{"formula": "Ba2CoTaO6", "sg": "P4/mmm", "xc": "revPBE", "DOS within ~0.2 eV of E_F [states/eV per atom]": 0.277, "spin polarization P close to the Fermi level [%]": -58.04, "maximum local spin moment [Bohr magnetons]": 2.421}
{"formula": "PbTi2NbO6", "sg": "P4/mmm", "xc": "r²SCAN", "DOS within ~0.2 eV of E_F [states/eV per atom]": 0.304, "spin polarization P close to the Fermi level [%]": 61.93, "maximum local spin moment [Bohr magnetons]": 1.714}
{"formula": "Ni2AuSn", "sg": "Cmcm", "case": "+1.2% (001) biaxial strain", "xc": "PBEsol", "DOS within ~0.2 eV of E_F [states/eV per atom]": 0.543, "strain energy [meV atom⁻¹]": 2.668, "direction-averaged in-plane stress σ_ip (positive for tension) [GPa]": 2.543}
{"formula": "CuIn2SnO6", "sg": "P-6m2", "case": "+0.5% (0001) biaxial strain", "xc": "PBEsol", "DOS within ~0.2 eV of E_F [states/eV per atom]": 0.244, "spin polarization P close to the Fermi level [%]": 64.04, "maximum local spin moment [Bohr magnetons]": 0.532, "strain energy [meV atom⁻¹]": 0.365, "direction-averaged in-plane stress σ_ip (positive for tension) [GPa]": 1.227}
{"formula": "FeB-type TiSi", "sg": "Pnma", "case": "-1% uniaxial strain along [100]", "xc": "LDA", "DOS within ~0.2 eV of E_F [states/eV per atom]": 0.290, "strain energy [meV atom⁻¹]": 0.841, "uniaxial stress (tension positive) [GPa]": -1.856}
{"formula": "Ti2HfCN2", "sg": "I4/mmm", "case": "-4.5% [001] uniaxial strain, lateral dimensions fixed", "xc": "PBEsol", "DOS within ~0.2 eV of E_F [states/eV per atom]": 0.331, "strain energy [meV atom⁻¹]": 50.40, "uniaxial stress (tension positive) [GPa]": -37.92}
{"formula": "RuNi3GeSi3", "sg": "Pm", "xc": "PW91", "DOS within ~0.2 eV of E_F [states/eV per atom]": 0.240}
{"formula": "NiCo2Si", "sg": "Fm-3m", "xc": "PBEsol", "DOS within ~0.2 eV of E_F [states/eV per atom]": 1.333, "⟨v_F⟩ [10⁵ m/s]": 2.084, "spin polarization P close to the Fermi level [%]": -54.24, "maximum local spin moment [Bohr magnetons]": 0.804}
{"formula": "HfWN", "sg": "Cm", "xc": "WC", "DOS within ~0.2 eV of E_F [states/eV per atom]": 0.320}
{"formula": "InScSbI", "sg": "P-6m2", "xc": "rev-vdW-DF2", "DOS within ~0.2 eV of E_F [states/eV per atom]": 0.886}
{"formula": "Pb2CuZnO4", "sg": "P4/mmm", "xc": "rev-vdW-DF2", "DOS within ~0.2 eV of E_F [states/eV per atom]": 0.104}
{"formula": "TaMoS3Se", "sg": "P3m1", "case": "ε_[1-100] = -2%, uniaxial", "xc": "LDA", "DOS within ~0.2 eV of E_F [states/eV per atom]": 0.444, "strain energy [meV atom⁻¹]": 4.418, "uniaxial stress (tension positive) [GPa]": -3.838}
{"formula": "NbReS2Se2", "sg": "P-6m2", "case": "+1.5% (0001) biaxial strain", "xc": "PBE+D3(BJ)", "DOS within ~0.2 eV of E_F [states/eV per atom]": 0.717, "strain energy [meV atom⁻¹]": 5.800, "direction-averaged in-plane stress σ_ip (positive for tension) [GPa]": 3.248}
{"formula": "CoCu", "sg": "P3m1", "case": "-1% (0001) biaxial strain", "xc": "AM05", "DOS within ~0.2 eV of E_F [states/eV per atom]": 0.822, "spin polarization P close to the Fermi level [%]": -58.25, "maximum local spin moment [Bohr magnetons]": 1.638}
{"formula": "ordered Ta0.5Nb0.5Ir", "sg": "P4/mmm", "case": "+0.8% (001) biaxial strain", "xc": "r²SCAN", "DOS within ~0.2 eV of E_F [states/eV per atom]": 0.773, "strain energy [meV atom⁻¹]": 2.814, "direction-averaged in-plane stress σ_ip (positive for tension) [GPa]": 3.858}
{"formula": "Pb2ZrNbO6", "sg": "Fm-3m", "xc": "PBE", "DOS within ~0.2 eV of E_F [states/eV per atom]": 0.390}
{"formula": "BaPd2Bi2", "sg": "P4/mmm", "xc": "LDA", "DOS within ~0.2 eV of E_F [states/eV per atom]": 0.488}
{"formula": "LiAg2BN2", "sg": "I4/mmm", "xc": "PBEsol", "DOS within ~0.2 eV of E_F [states/eV per atom]": 0.201}
{"formula": "NbW3CN3", "sg": "Cm", "case": "+3% (001) biaxial strain, out-of-plane dimension fixed", "xc": "PBE", "DOS within ~0.2 eV of E_F [states/eV per atom]": 0.401, "strain energy [meV atom⁻¹]": 48.75, "direction-averaged in-plane stress σ_ip (positive for tension) [GPa]": 23.91}
{"formula": "Li2BiNbSe6", "sg": "P4/m", "case": "under 2 GPa", "xc": "r²SCAN", "DOS within ~0.2 eV of E_F [states/eV per atom]": 0.281}
{"formula": "FeTaSe4", "sg": "P-6m2", "xc": "rev-vdW-DF2", "DOS within ~0.2 eV of E_F [states/eV per atom]": 0.712, "spin polarization P close to the Fermi level [%]": -16.42, "maximum local spin moment [Bohr magnetons]": 1.568}
{"formula": "ZrReS3Te", "sg": "P3m1", "case": "with the lattice vectors of MoReS3Te", "xc": "LAK", "DOS within ~0.2 eV of E_F [states/eV per atom]": 0.895}
{"formula": "Pt3NiGe2Si2", "sg": "Pm", "xc": "PBE", "DOS within ~0.2 eV of E_F [states/eV per atom]": 0.297}
{"formula": "Pd7Ga3", "sg": "C2/m", "case": "-1% (001) biaxial strain", "xc": "r2SCAN+D3(BJ)-ATM", "DOS within ~0.2 eV of E_F [states/eV per atom]": 0.269}
{"formula": "fluorite-type gold dialuminide", "case": "ε_[001] = +0.75%, uniaxial", "xc": "PBEsol", "DOS within ~0.2 eV of E_F [states/eV per atom]": 0.304, "⟨v_F⟩ [10⁵ m/s]": 10.85, "strain energy [meV atom⁻¹]": 0.244, "uniaxial stress (tension positive) [GPa]": 0.567}
{"formula": "LiCu2", "sg": "I4/mmm", "xc": "vdW-DF-C09", "DOS within ~0.2 eV of E_F [states/eV per atom]": 0.313}
{"formula": "TaMoO4", "case": "sheet, +0.75% biaxial strain in its plane", "xc": "r²SCAN", "DOS within ~0.2 eV of E_F [states/eV per atom]": 0.273}
{"formula": "Fe3Ga", "sg": "Fm-3m", "case": "on the lattice of Fe3Si", "xc": "LDA", "DOS within ~0.2 eV of E_F [states/eV per atom]": 0.867, "⟨v_F⟩ [10⁵ m/s]": 2.329, "spin polarization P close to the Fermi level [%]": -15.02, "maximum local spin moment [Bohr magnetons]": 2.303, "observed": "unstrained Fe3Ga (Fm-3m): ordered moment = 2.18 μB (for Fe, 298 K, site D)"}
{"formula": "ordered Cu2Sb0.5As0.5", "sg": "P4mm", "xc": "LDA", "DOS within ~0.2 eV of E_F [states/eV per atom]": 0.320}
{"formula": "Ta2HfW2C5", "sg": "C2/m", "xc": "WC", "DOS within ~0.2 eV of E_F [states/eV per atom]": 0.327}
{"formula": "PbBi2RuO6", "sg": "Pmm2", "case": "under 8 GPa", "xc": "optB86b-vdW", "DOS within ~0.2 eV of E_F [states/eV per atom]": 0.319}
{"formula": "Bi2O3 (bismuth sesquioxide)", "sg": "P42/mcm", "xc": "PBE+D3(BJ)", "DOS within ~0.2 eV of E_F [states/eV per atom]": 0.059}